When a Ge dangling bond (backed by three O) with P in place of the Ge near the interface of GeO2 on Ge(001) (3.6 Å into the amorphous GeO2 from interface 2) is calculated with r2SCAN (remark: one site in one model; a nearby site is lower; a lower state of another sort isn't counted; not checked against measurements), the passivation reaction energy (negative if exothermic) exchanging atoms with black P and Ge (Fermi level at mid-gap of Ge) is -1.47 eV.